{"formula": "reaction Mo(acac)* + O* → Mo* + CH3C(O)2CHC(CH3)O* on Mo(321)", "case": "acac: acetylacetonate", "xc": "r2SCAN+rVV10//rev-vdW-DF2", "remark": "the same calculation in rev-vdW-DF2 missed its lab check; the barrier may be too low, as DFT didn't follow the whole path", "activation barrier from the separately adsorbed reactants [eV]": 2.99}
{"formula": "conversion of adsorbed CH3CH and adsorbed oxygen into adsorbed CH2CH and adsorbed OH on Ru(10-15)", "xc": "rev-vdW-DF2", "remark": "this method missed its lab check", "activation barrier from the separately adsorbed reactants [eV]": 1.49}
{"formula": "conversion of adsorbed HCOOH and adsorbed fluorine into adsorbed HCOO and adsorbed HF on Rh(111)", "xc": "optB88-vdW//rev-vdW-DF2", "remark": "the same calculation in rev-vdW-DF2 missed its lab check; a lower minimum lies just before the saddle; the top lies below the separated reactants or products", "activation barrier from the separately adsorbed reactants [eV]": -0.25}